| crystal | symmetry | case | functional | remark | result |
|---|---|---|---|---|---|
| monoclinic HfO2 | P21/c | As on Hf's site, net spin 1 μB at charge -2 and 0 μB at charge -3 | DD-r²SCAN | one charge is never the lowest (negative U); the same atoms are lower as another defect; such barriers missed their lab check, and real ones can be far lower | Eb,n (classical, CC diagram, q = -2 before capture) 0.03 eV; Marcus-theory energy barrier to electron capture, initial charge -2 0.03 eV |
| wurtzite gallium mononitride | - | F_{N}-V_{Ga} associate, total magnetization (μB): 1 for q = +2, 2 for q = +1 | HSE06 hybrid DFT | the spin is unsure; may be a broken-symmetry spin state; such barriers missed their lab check, and real ones can be far lower | classical barrier for hole capture at charge state +1 (configuration-coordinate diagram) 0.01 eV; Marcus hole-capture barrier, q = +1 0.00 eV |